Computed values

## Li₆Pt₇Al₁₆ (space group R3̄m, rhombohedral)
r²SCAN results
a* − b*: -1

## ScCo₂Al (space group Fm3̄m, cubic)
r²SCAN results
a* − b*: -1

## L21 Ni₂ZnGe
r²SCAN results
a* − b*: 0.00